quartz (silica) in P3221, #154, Na_i–Sn_Si pair, charge 0, spin 1/2, about C1 symmetry, nucleus: O with 1 Si at 1.59 Å and 1 Sn at 1.99 Å, 1.99 Å from the atom with the most spin by HSE06 hybrid DFT => atomic p spin population ρp (PAW sphere) 0.137 electrons
ZnO:V (P6₃mc) with [V] = 5.9×10²⁰ cm⁻³ (1.39% of Zn sites), neutral dopants on a regular lattice, r2SCAN cell of the dopant-free crystal, SOC off by LAK on r2SCAN geometries (remark: not checked against measurements) => doping-induced valence band edge shift (aligned at the host cores) -0.027 eV, valence-band-edge spectral weight after doping 95 %, fraction of the valence band edge state on vanadium 0.1 %, valence band edge spin splitting (minority minus majority) 0.002 eV, CBM energy of the doped crystal relative to the pristine CBM, after alignment at the host cores 0.004 eV, spectral weight retained by the conduction band edge 100 %
p(2×1)-O/Mo(110) (0.5 ML, threefold hollow), C atom (in C5H7O2; bonded to O and 2 C; one of 2 alike) of reacted acetylacetone (enol) (split into C5H7O2 (on Mo) and H (on Mo)), surface coverage 0.89 nm⁻² by RPBE ΔSCF on r2SCAN+rVV10 geometries (remark: not checked against measurements; other products may be lower) => core-level C 1s binding-energy shift (relative to C bonded to O and 2 C in gaseous Hacac, C-O 1.25 Å, C-C 1.43 to 1.50 Å, after adding the adsorbate-free surface's work function) -2.46 eV
the gas-phase ligand exchange IrCl3 + SiH3N(CH3)2 → Ir(N(CH3)2)Cl2 + SiH3Cl by ωB97M-V//ωB97X-D3(BJ) (remark: not checked against measurements; strong spin-orbit coupling is left out) => enthalpy barrier at 298 K with respect to the free reactants on the singlet potential energy surface -65.3 kJ/mol
sapphire (alumina), Ca_Al–C_Al pair, charge -1, spin 1/2, about C1 symmetry, nucleus: C with 3 O at 1.34 to 1.43 Å, part of the defect and with the most spin by r2SCAN on HSE06 geometries => site spin magnetisation (Voronoi-cell integration) 0.703 electrons
rutile tin dioxide in P42/mnm, #136, Zn_Sn, charge -1, spin 1/2, about Cs symmetry, nucleus: Zn with 6 O at 2.01 to 2.28 Å, part of the defect, 2.28 Å from the atom with the most spin by r2SCAN on HSE06 geometries (remark: the isotropic part lacks core polarization) => isotropic part of the zinc-67 hyperfine coupling -5.80 MHz, axial hyperfine parameter b(⁶⁷Zn) (where A∥ = a + 2b) -0.22 MHz
Si monovacancy near the interface between Si4O5N2 and Si(001), 7.7 Å into the Si from interface 1, Si coordination 4 by r2SCAN meta-GGA (remark: one site in one model; a nearby site is lower; a lower state of another sort isn't counted; a broken-symmetry spin state; the same calculation in HSE06 missed its lab check) => effective electron correlation energy, U_eff, of the defect in charge state +1 0.22 eV, effective electron correlation energy, U_eff, of the defect in charge state 0 0.62 eV
reaction 1/2 [Cu(Me-amd)]2(g) + HCOOH(g) → Cu(s) + HMe-amd(g) + CO2(g) + 1/2 H2(g), HMe-amd: N,N'-dimethylacetamidine, Me-amd: N,N'-dimethylacetamidinate by ωB97M(2) with measured sublimation enthalpies (remark: the same calculation in ωB97M-V missed its lab check) => change in enthalpy on reaction, ΔH, at 298 K -0.43 eV
ZrN(100) + 19.1 H/nm² (adsorbed on the bare surface), periodic surface cell, 0.84 nm² in area by r2SCAN+rVV10 (remark: a rebuilt layer, which a real surface needn't reach) => mean net atomic charge (Bader) before modification, surface Zr that gains 1 added H neighbours 1.95 e, mean Bader charge of surface Zr bonded to 1 added H, after modification 2.00 e, pre-modification average Zr–N back-bond distance (bonds that remain unbroken) at surface Zr sites that bind 1 added H 2.278 Å, mean interatomic distance along intact Zr–N back bonds in the modified surface, for surface Zr binding 1 added H 2.278 Å
disilicon dinitride oxide, recoiling N atom, single 17.2 eV recoil event, 200-atom sinoite supercell with a > b > c at 0 K, struck atom 3-fold coordinated by Si, momentum along [-0.36 -1 0.1], at 69° to the direction of a bonded atom, initial line of flight passing 0.2 Å from the O atom 4.1 Å ahead by r2SCAN molecular dynamics => instantaneous KE of the primary recoil (t = 294.16 fs) 0.11 eV
ZrB2 in P6/mmm, F trapped at a vacancy of B, F next to 3 Zr and 4 B, including the vacancy's formation, F taken from F2 gas, removed B referred to the pure element by PBEsol on rescaled r2SCAN geometries (remark: not checked against measurements) => dissolution energy neglecting zero-point vibrations 2.88 eV, ΔE_sol (with r2SCAN ZPE correction) 2.93 eV
platinum dialuminide in Fm-3m, #225, Zr_Al by PBEsol on r2SCAN geometries (remark: not checked against measurements) => heat of solution of zirconium (references: bulk Zr and bulk Al) 0.50 eV